Simulation summary

r2SCAN+rVV10 gives a surface Al atom (bonded to 9 Al, and to Hf of the adsorbate; 0.1 Å below the adsorbate-free surface's top heavy atom; one of 3 alike) beside the adsorbed product of the step Hf(NMe2)4 → Hf(NMe2)3* + NMe2* on bare Al(111) (coverage 0.91 per nm²) (remark: the product may have lower forms) a minimum Al–Al bond length of 2.77 angstrom, a longest Al-Al bond distance of 2.95 angstrom and a distance from surface Al to the bonded Hf atom of the adsorbate of 2.97 angstrom.